formula & symmetry & system & theory & remark & result \\
\hline
Cu2SnCl6 & - & V_{Sn}⁰ center in a sheet, 36-atom supercell & DFT-r2SCAN & - & WF 6.21 eV \\
Cu2ZnGeTe4 & I-42m & B substituting for Cu, 1 in 8 & DFT-HSE06 & - & computed energy separation between the highest filled and lowest empty states 0.000 eV \\
Ba4SbTe2Cl & I4/mmm & - & r2SCAN+D3(BJ)-ATM & doubtful & electron band mass 0.39 m0 \\
MgSn3O4 & - & V_{Mg}⁰ center in a sheet, 32-atom supercell & DFT-r2SCAN & doubtful & ionization potential 5.45 eV \\
SrBi2HfO6 & R3 & - & DFT-r2SCAN & - & unit-cell parameter a 6.003 Å; lattice parameter c 15.04 Å; crystallographic density Dx 8.281 g/cm3; mean nearest-neighbor separation 2.172 Å; average distance from O to the nearest atom 2.108 Å \\
Mn2Rh3Si & Cmmm & (010) surface, 6.3 Å film & DFT-PBEsol & - & WF 4.80 eV \\
Hf3MnN(110) & Cmcm & film 6.2 angstroms in thickness & DFT-PBEsol & - & density of states N(E) averaged over approximately EF ± 0.2 eV 0.857 states/eV per atom; spin polarization P close to the Fermi level -3.65 %; highest spin moment of any atom 2.935 μB \\
Y2SnC(10-10) & P63/mmc & film 6.2 angstroms in thickness & DFT-r2SCAN & - & density of states N(E) averaged over approximately EF ± 0.2 eV 0.733 states/eV per atom \\
CaY3Ag4 & P4/mmm & Y_{i}⁰ center, 32-atom supercell & DFT-PBEsol & - & density of states N(E) averaged over approximately EF ± 0.4 eV 0.728 states/eV per atom \\
CoNi2Al4(0001) & R-3m & film 19.4 angstroms in thickness & HISS & - & computed band gap 0.00 eV \\
Mn3CrGa2 & Amm2 & - & TASK & - & density of states N(E) averaged over approximately EF ± 0.4 eV 0.800 states/eV per atom \\
In2AsSb & P4/nmm & - & DFT-r2SCAN & - & density of states N(E) averaged over approximately EF ± 0.4 eV 0.357 states/eV per atom \\